Calculated properties

At the HSE12 level, Mo5W3 (P4/mmm) (in the Ta5W3 lattice) shows a computed band gap of 0.0 eV.